TmBi2O4Br [P4/mmm] by HSE06 hybrid DFT => computed band gap 0.00 eV
GeSi2 [P-3m1, #164], (0001) biaxial strain, ε = -1.5% by GW (G₀W₀@LDA) => computed band gap 0.79 eV
AgAuBr4 [C2/c, #15] by HSE06+D3(BJ) => computed band gap 1.29 eV
rocksalt MgSe [Fm-3m, #225] by DFT-LDA => computed band gap 1.65 eV; vs measured: MgSe (zincblende, F-43m): band gap = 4.0 eV